| compound | space group | case | functional | remark | result |
|---|---|---|---|---|---|
| cubic Laves phase HfW2 | - | - | GGA-PBEsol | - | average DOS within approximately ±0.4 eV of the Fermi level 0.448 states/eV per atom |
| Li2GeO3 | Cmc21 | (100) surface, 9.7 Å film | LAK | - | CBM depth below vacuum 1.94 eV |
| ZrTaSe2Te2 | P2/m | neutral Te-on-Ta antisite defect, 24-atom supercell, elemental reference states | GGA-PBE | doubtful: it includes the strain energy of another functional's geometry | ΔEf 2.97 eV |
| ordered Bi2Te2.5S0.5 | - | 2D form | PBE+rVV10L | doubtful: it includes the strain energy of another functional's geometry | E_mix (reference: Bi2Te3 and Bi2S3 sheets of the same type) 17.61 meV atom⁻¹ |